Calculated properties

compound  space group  system  functional  result
LaCN2Cl  P21/m  +4.5% biaxial strain in the (001) plane  PET-OMAD-S (machine-learned potential)  strain energy per atom 25.03 meV atom⁻¹; average of the two in-plane principal stresses (tension taken as positive) 5.074 GPa
GaTaCGe  R3m, No. 160  -  PET-OMAD-S (machine-learned potential)  V/N 16.8 Å³/atom
Ga2AlSb3  P63mc, No. 186  -  HSE06@PBE  calculated band gap 0.88 eV
PbZnSSe  Pmm2, No. 25  -  GGA-PBE  formation energy -0.47 eV/atom